Calculations on Ag<sub>5</sub>Pb<sub>2</sub>O<sub>6</sub> [P-31m, trigonal] with DFT-PBEsol yield a density of states within about 0.4 eV of the Fermi level of 0.112 states/eV per atom.